DFT results

the reaction IrO(MeCp)* → Ir(MeCp)* + O* on Ir(111) / harmonic transition-state theory on RPBE//rev-vdW-DF2 (remark: an adsorbate's ring lies on the surface, and has nearly left its metal) / log10 of the forward rate constant in s⁻¹ at 200 °C 13.0 / log10 of the forward rate constant in s⁻¹ at 300 °C 13.1 / log10 of the forward rate constant in s⁻¹ at 400 °C 13.1
the reaction (CH3)2NNH2* + O* → CH3N(CH2)NH2* + OH* on Ru(0001) precovered with 9.8 O per nm², 1.02 nm² cell / harmonic transition-state theory on RPBE//rev-vdW-DF2 (remark: may be too fast, as any rise to the separated fragments isn't counted) / lg(kf/s⁻¹) at 200 °C, site-normalised, unit coverages 3.6 / lg(kf/s⁻¹) at 300 °C, site-normalised, unit coverages 5.4 / lg(kf/s⁻¹) at 400 °C, site-normalised, unit coverages 6.7
reaction Rh(CH2CHCHCH2)(Cp)* → Rh(CH2CHCCH2)(Cp)* + H* on Rh(211) precovered with 7.9 NH per nm², in-plane cell area 1.78 nm² / harmonic transition-state theory on optB88-vdW//rev-vdW-DF2 (remark: the same calculation in rev-vdW-DF2 missed its lab check on clean surfaces' barriers; may be too fast, as any rise to the separated fragments isn't counted) / log10 of the forward rate constant in s⁻¹ at 200 °C 4.8 / log10 of the forward rate constant in s⁻¹ at 300 °C 6.1 / log10 of the forward rate constant in s⁻¹ at 400 °C 7.0 / log10 of the reactive uptake coefficient at 300 °C, excluding site blocking by the layer -1.8
MoO2(acac)2* → MoO(acac)2* + O* on Mo(110) with 14.3 Al/nm² preadsorbed, 1.75 nm² cell, acac: acetylacetonate / harmonic transition-state theory on rev-vdW-DF2 (remark: this method missed its lab check on clean surfaces' barriers; no saddle, as the path falls straight to the products; may be too fast, as any rise to the separated fragments isn't counted) / log10 of the forward rate constant in s⁻¹ at 200 °C 11.7 / log10 of the forward rate constant in s⁻¹ at 300 °C 12.0 / log10 of the forward rate constant in s⁻¹ at 400 °C 12.1 / log10 γ at 300 °C, γ = reaction probability per gas-surface collision 0.0